[r2SCAN meta-GGA] MnPtCu2 (space group P4/mmm), at 10 GPa: average volume per atom = 12.6 Å³ per atom